First-principles data

formula; space group; system; method; remark; calculated energy gap [eV]
SrCdAsI; No. 166; -; r2SCAN+rVV10; -; 1.06
ordered LiCl₀.₅I₀.₅; No. 122; -3% (001) biaxial strain; vdW-DF3-opt1; -; 4.50
K₂CdTiO₄; No. 82; -; DFT (LDA); -; 3.01
ordered Ge₀.₂₅Si₀.₇₅; No. 10; -1% (010) biaxial strain; GFN1-xTB (tight binding); doubtful: the gap is so narrow that the bands may be crossed or inverted; 0.11
Mg₂Sn₃; No. 166; lattice parameters set to Mg₂In₃ values; DFT-r2SCAN; -; 0.00
Ni4Se3O; I-42m; -; HISS; doubtful; 1.41
CsKPF₆; No. 156; -; DFT-r2SCAN; doubtful: it relaxed to a cell whose proportions differ from the given one's by over 8%; 0.00
Pb₂MgSnTe₄; No. 160; +1% (11-20) biaxial strain; mBJ; -; 0.68
ordered GeS₁.₅Se₀.₅; No. 6; -; B1WC; -; 0.98
WTi₂C₂Si; No. 194; -; WC; -; 0.00
Ir₃RhCu; No. 8; -; r2SCAN+D3(BJ); -; 0.00
Al₆PAs₅; No. 115; external pressure of 1 GPa; r2SCAN+rVV10; -; 1.65